Simulation summary

Q: What does PBEsol on HSE06 geometries give for interstitial copper (Cuᵢ) in α-quartz SiO₂ (P3₂21, no. 154) (charge 0, spin 1/2, about C2 symmetry, nucleus: Cu with 2 O at 2.15 to 2.16 Å and 1 Si at 2.33 Å, part of the defect and with the most spin) (remark: this charge is never the stable one)?
A: The Voronoi atomic spin population ρ is 0.356 electrons.

Task: estimate the HSE06 result for Ta on Si's site in diamond cubic Si (Fd-3m) (charge 0, spin 1/2, about D2d symmetry, nucleus: Si with 4 Si at 2.35 to 2.36 Å, 3.9 Å from the atom with the most spin, mean of 8 alike).
Answer: Voronoi atomic spin population ρ 0.012 electrons, s-orbital spin population in the atom's PAW sphere 0.003 electrons and local p-channel spin population (PAW-sphere projection) 0.004 electrons

Task: estimate the DD-PBE0 on HSE06 geometries result for Cr on Si's site in 4H-SiC (P63mc) (4H polytype, charge -1, spin 3/2, on the quasi-cubic site of Si, about Cs symmetry, nucleus: Si with 4 C at 1.86 to 1.91 Å, 3.13 Å from the atom with the most spin).
Answer: Voronoi atomic spin population ρ 0.023 electrons

Task: estimate the DD-PBE0 on HSE06 geometries result for the hydrogen–hydrogen complex (Hᵢ–Hᵢ) in monoclinic HfO₂ (charge -1, spin 1/2, about Ci symmetry, nucleus: Hf with 7 O at 2.05 to 2.25 Å, 4.62 Å from the atom with the most spin, mean of 2 alike) (remark: this charge is never the stable one).
Answer: Voronoi atomic spin population ρ 0.006 electrons

Task: estimate the r²SCAN on HSE06 geometries result for the carbon–oxygen complex (C(Si)–O(N)) in beta-Si₃N₄ (charge -2, spin 1/2, on the N site with 3 Si at a mean 1.74 Å, about C1 symmetry, nucleus: Si with 4 N at 1.74 to 1.76 Å, 2.92 Å from the atom with the most spin).
Answer: Voronoi atomic spin population ρ 0.019 electrons

Q: What does PBEsol on HSE06 geometries give for copper substituting for silicon (Cu(Si)) in sinoite (Si₂N₂O) (charge -1, spin 1, about C1 symmetry, nucleus: Si with 1 O at 1.63 Å and 3 N at 1.69 to 1.74 Å, 3.14 Å from the atom with the most spin)?
A: The Voronoi atomic spin population ρ is 0.007 electrons.